Task: estimate the DFT-PBEsol result for PtZnGa2Al2 in R3m, No. 160.
Answer: electronic DOS in a window of about ±0.4 eV centered on the Fermi energy 0.333 states/eV per atom

Task: estimate the PBE+D3(BJ) result for a neutral Te_S center in Ga2TeS in P-6m2, No. 187 (under +1.5% of biaxial strain in the (0001) plane (on the ordered crystal's own axes), 32-atom cell).
Answer: mean outward NN displacement Δr around the defect 0.114 angstrom and largest host-atom relaxation distance 0.116 angstrom

Task: estimate the DFT (LDA) result for MgZn2S3 in Cm, No. 8.
Answer: shortest nearest-neighbor distance 2.277 angstrom

Measurements on bulk Sn (α, Fd-3m) find a band gap of 0.0 eV (0 K).
Task: estimate the DFT-PBEsol result for the (001) surface of gray tin (tin) (6.5 Å film, hydrogen-capped).
Answer: calculated minimum vertical band gap 1.157 eV